Computed values

Within LAK + Boltzmann transport with a constant relaxation time, AlNiHf (space group P-62m, No. 189) (r2SCAN structure) (remark: the same calculation in r2SCAN missed its lab check on Hall coefficients for a constant mean free path; so anisotropic that a polycrystal's value can lie far from the mean) is found to have an ordinary weak-field Hall coefficient at 295 K (negative if electron-like) (field along a) of 1.18 ×10⁻¹⁰ m³/C, an ordinary weak-field Hall coefficient at 295 K (negative if electron-like) (field along c) of 83.3 ×10⁻¹⁰ m³/C and an ordinary weak-field Hall coefficient at 295 K (negative if electron-like) (averaged over directions) of 28.6 ×10⁻¹⁰ m³/C.
Ti2ZrO (space group Cmmm, No. 65) (r2SCAN structure, axes c < a < b) was studied in r2SCAN + Boltzmann transport with a constant relaxation time (remark: this method missed its lab check on Hall coefficients for a constant mean free path; the mean Hall coefficient's sign depends on the scattering that is assumed), where its ordinary weak-field Hall coefficient at 295 K (negative if electron-like) (field along a) equals -1.31 ×10⁻¹⁰ m³/C, its ordinary weak-field Hall coefficient at 295 K (negative if electron-like) (field along b) equals 4.74 ×10⁻¹⁰ m³/C, its ordinary weak-field Hall coefficient at 295 K (negative if electron-like) (field along c) equals -1.79 ×10⁻¹⁰ m³/C and its ordinary weak-field Hall coefficient at 295 K (negative if electron-like) (averaged over directions) equals 0.544 ×10⁻¹⁰ m³/C.
YRuSi (space group Pnma) (r2SCAN structure, axes b < a < c) was studied in LAK + Boltzmann transport with a constant relaxation time (remark: the same calculation in r2SCAN missed its lab check on Hall coefficients for a constant mean free path; so anisotropic that a polycrystal's value can lie far from the mean), where its ordinary weak-field Hall coefficient at 295 K (negative if electron-like) (field along a) equals 0.717 ×10⁻¹⁰ m³/C, its ordinary weak-field Hall coefficient at 295 K (negative if electron-like) (field along b) equals 8.88 ×10⁻¹⁰ m³/C, its ordinary weak-field Hall coefficient at 295 K (negative if electron-like) (field along c) equals 3.59 ×10⁻¹⁰ m³/C and its ordinary weak-field Hall coefficient at 295 K (negative if electron-like) (averaged over directions) equals 4.39 ×10⁻¹⁰ m³/C.
NiNbB (space group Cmcm, No. 63) (r2SCAN structure, axes c < a < b) was studied in PBEsol + Boltzmann transport with a constant mean free path (remark: the same calculation in r2SCAN missed its lab check; the mean Hall coefficient's sign depends on the scattering that is assumed; so anisotropic that a polycrystal's value can lie far from the mean), where its ordinary weak-field Hall coefficient at 295 K (negative if electron-like) (field along a) equals -0.847 ×10⁻¹⁰ m³/C, its ordinary weak-field Hall coefficient at 295 K (negative if electron-like) (field along b) equals 3.16 ×10⁻¹⁰ m³/C, its ordinary weak-field Hall coefficient at 295 K (negative if electron-like) (field along c) equals -2.03 ×10⁻¹⁰ m³/C and its ordinary weak-field Hall coefficient at 295 K (negative if electron-like) (averaged over directions) equals 0.096 ×10⁻¹⁰ m³/C.
V (space group Im-3m) (r2SCAN structure) was studied in HSE06 + Boltzmann transport with a constant mean free path (remark: the same calculation in r2SCAN missed its lab check), where its ordinary weak-field Hall coefficient at 295 K (negative if electron-like) equals 0.698 ×10⁻¹⁰ m³/C.
Nb5N6 (space group P63/mcm) (r2SCAN structure) was studied in r2SCAN + spin-orbit coupling + Boltzmann transport with a constant relaxation time (remark: the same calculation in r2SCAN missed its lab check on Hall coefficients for a constant mean free path; a component's sign depends on the scattering that is assumed), where its ordinary weak-field Hall coefficient at 295 K (negative if electron-like) (field along a) equals -7.13 ×10⁻¹⁰ m³/C, its ordinary weak-field Hall coefficient at 295 K (negative if electron-like) (field along c) equals -2.29 ×10⁻¹⁰ m³/C and its ordinary weak-field Hall coefficient at 295 K (negative if electron-like) (averaged over directions) equals -5.52 ×10⁻¹⁰ m³/C.
HfSb2 (space group Pnnm) (r2SCAN structure, axes c < a < b) was studied in LAK + Boltzmann transport with a constant mean free path (remark: the same calculation in r2SCAN missed its lab check; the mean Hall coefficient's sign depends on the scattering that is assumed; so anisotropic that a polycrystal's value can lie far from the mean), where its ordinary weak-field Hall coefficient at 295 K (negative if electron-like) (field along a) equals 38.0 ×10⁻¹⁰ m³/C, its ordinary weak-field Hall coefficient at 295 K (negative if electron-like) (field along b) equals 32.2 ×10⁻¹⁰ m³/C, its ordinary weak-field Hall coefficient at 295 K (negative if electron-like) (field along c) equals -15.9 ×10⁻¹⁰ m³/C and its ordinary weak-field Hall coefficient at 295 K (negative if electron-like) (averaged over directions) equals 18.1 ×10⁻¹⁰ m³/C.
La4C2Br5 (space group Immm, No. 71) (r2SCAN structure, axes a < b < c) was studied in LAK + Boltzmann transport with a constant mean free path (remark: the same calculation in r2SCAN missed its lab check; without dispersion, so weakly bound layers or chains may lie too far apart; a component's sign depends on the scattering that is assumed; may not be converged; so anisotropic that a polycrystal's value can lie far from the mean; numerically unsure, as it hardly conducts in one direction), where its ordinary weak-field Hall coefficient at 295 K (negative if electron-like) (field along a) equals -9.48 ×10⁻¹⁰ m³/C, its ordinary weak-field Hall coefficient at 295 K (negative if electron-like) (field along b) equals -20.3 ×10⁻¹⁰ m³/C, its ordinary weak-field Hall coefficient at 295 K (negative if electron-like) (field along c) equals -14.0 ×10⁻¹⁰ m³/C and its ordinary weak-field Hall coefficient at 295 K (negative if electron-like) (averaged over directions) equals -14.6 ×10⁻¹⁰ m³/C.